First-principles data

r²SCAN+rVV10 predicts that monoclinic Cu₂PtF₆ (C2/c, #15) has an atomic volume of 12.3 Å^3/atom.
DFT (r2SCAN) predicts that CaPdAs (Pnma) has a calculated bandgap of 0.24 eV.
r²SCAN+rVV10 with HSE06 band edges gives F at the Se position (F_Se) in orthorhombic KCu₂NbSe₄ (Ama2, #40) (4b site (0.25, 0.29, 0.49), under growth conditions most favorable to the defect) a formation energy ΔEf with the Fermi level at the center of the bandgap of 1.61 eV.
DFT (r2SCAN) gives rhombohedral NiPt(10-11) (R-3m, #166) (outermost layer Pt, subsurface Ni) a work function φ of 5.15 eV.
DFT (r2SCAN) predicts that the (10-1) surface of CaBiO3 (P21/c) (ending in O over O and O) has an out-of-plane displacement of outer oxygen atoms (positive away from the slab centre) of -0.41 Å.
DFT (r2SCAN) gives monoclinic Y₂Ru₂Si₂C(001) (C2/m, #12) (outermost layer half a plane of C, subsurface Y) an isotropic part of the surface stress tensor (positive for tension) of 1.5 N/m.
r²SCAN+rVV10 with HSE06 band edges gives N on S's site in 2H-SnS2 (P-3m1) a (0/-1) charge transition level above the VBM of 1.35 eV and a (0/-1) charge transition level below the CBM of 0.96 eV.
hybrid DFT (HSE06) predicts that the (101) surface of HfZrO4 (I41md) (ending in 2 O over 2 O and HfZr3, from the bulk band edges) has an electron affinity χ of 2.26 eV.
r²SCAN with HSE06 band edges predicts that N on O's site in Ba2BiSbO6 (C2/m) (site 8j at 0.03 0.27 0.3, in the growth that favours it most) has a formation energy ΔEf with the Fermi level at the center of the bandgap of 2.78 eV.
DFT (r2SCAN) gives dilute C at the S position (C_S) in tetragonal V₅S₄ (I4/m, #87) (remark: with a chemical potential of -2.64 eV for the replaced atom) an E_sol relative to the pure solute element of 0.04 eV.
hybrid DFT (HSE06) gives Zn on Si's site next to interstitial H in diamond cubic Si (Fd-3m) a magnetic moment (q = 0) of 1 μB and a magnetic moment (q = -1) of 0 μB.
DFT (r2SCAN) predicts that the (100) surface of Nb3Ir (Pm-3n) (ending in half a plane of Nb over Nb2Ir) has a mean E_surf of 2.79 J/m² and a half the trace of the mean surface stress tensor (tensile positive) of 3.1 N/m.
r²SCAN with HSE06 band edges predicts that O vacancy in HfSnSi2O7 (C2) (site 4c at 0.14 0.19 0.26) has an unpaired-spin count for q = +2 of 0.00, an unpaired-spin count for q = 0 of 0.00, an unpaired-spin count for q = -1 of 1 and an unpaired-spin count for q = -2 of 0.00.
r²SCAN+rVV10 gives a random alloy of PtTeS (P-3m1) an atomic volume of 23.1 Å^3/atom.
DFT (r2SCAN) predicts that the (101) surface of B2AsP (I-42d) (ending in half a plane of B over As) has a γ_surf of 2.16 J/m².
hybrid DFT (HSE06) predicts that a vacancy of Ga next to a vacancy of N in wurtzite GaN (P63mc) (remark: a lower state of v_Ga–v_N(+2) may be missing) has a (+3/+2) charge transition level above the VBM of 0.10 eV, a (+3/+2) charge transition level below the CBM of 3.09 eV, a (+2/+1) charge transition level above the VBM of 0.78 eV and a (+2/+1) charge transition level below the CBM of 2.41 eV.